Computed values

- EuPb3 (space group Pm-3m): DFT-r2SCAN electrons per atom (filled shells, Eu 5d) 1.8, band centre from the Fermi level (filled shells, Eu 5d) -3.31 eV, electrons per atom (filled shells, Eu 4f) 6.9, band centre from the Fermi level (filled shells, Eu 4f) -0.65 eV, electrons per atom (filled shells, Pb 6s) 1.6, band centre from the Fermi level (filled shells, Pb 6s) -8.54 eV
- At3KNa2 (space group I4/mmm): r²SCAN+rVV10 shifted to the HSE06 gap onset of direct absorption at 1 per μm 3.49 eV, theoretical onset above band gap 0.03 eV, onset of direct absorption at 10 per μm 4.42 eV, direct absorption at 589 nm 0.00 per μm, efficiency of an ideal solar cell 0.5 μm thick by direct absorption 1.3 %
- BiO2Tb2 (space group I4/mmm): DFT-r2SCAN wavelength (dip in reflectance) 510 nm, reflectance (dip in reflectance) 9 %
- K3S8TiY3 (space group R-3m): r²SCAN+rVV10 field gradient Vzz (Ti) 0.122 ×10²¹ V/m², field gradient's asymmetry (Ti) 0.00, quadrupole coupling size (Ti) 0.729 MHz, highest NQR line (Ti) 0.156 MHz
- magnesium aluminate (space group P3m1): DFT-r2SCAN r2SCAN gap without the coupling 5.49 eV
- half-Heusler BiRhZr: r²SCAN shifted to the HSE06 gap refractive index at long wavelengths 4.04, electronic permittivity 16.4, refractive index at 589 nm 5.14, onset of direct absorption at 1 per μm 1.73 eV, theoretical onset above band gap 0.39 eV, onset of direct absorption at 10 per μm 2.03 eV
- KO8SbV2 (space group Pnma): DFT-r2SCAN field gradient Vzz (K) -0.89 ×10²¹ V/m², field gradient's asymmetry (K) 0.89, quadrupole coupling size (K) 1.30 MHz, highest NQR line (K) 0.729 MHz, field gradient Vzz (Sb) 0.89 ×10²¹ V/m², field gradient's asymmetry (Sb) 0.08
- CdCl6Rb4 (space group R-3c): r²SCAN+rVV10 field gradient Vzz (Cd) -0.052 ×10²¹ V/m², field gradient's asymmetry (Cd) 0.00, field gradient Vzz (Cl) 6.41 ×10²¹ V/m², field gradient's asymmetry (Cl) 0.18, quadrupole coupling size (Cl) 12.7 MHz, highest NQR line (Cl) 6.37 MHz
- KTbS2 (space group R-3m): r²SCAN+rVV10 nearest neighbours (Tb–S) 2.77 Å, nearest neighbours (K–S) 3.17 Å
- LaPt5Sn2 (space group Immm): DFT-r2SCAN interband ε2 (0.5 eV) 82, interband ε2 (0.75 eV) 54, interband ε2 (1 eV) 39, interband ε2 (1.25 eV) 27, interband ε2 (1.5 eV) 25, interband ε2 (2 eV) 20
- GaPd5Sb (space group P4/mmm): DFT-r2SCAN formation energy -0.49 eV/atom
- HfPt6V (space group P4/mmm): DFT-r2SCAN mean Bader basin volume (Hf) 11.2 Å³, mean Bader basin volume (V) 9.4 Å³, mean Bader basin volume (Pt) 17.2 Å³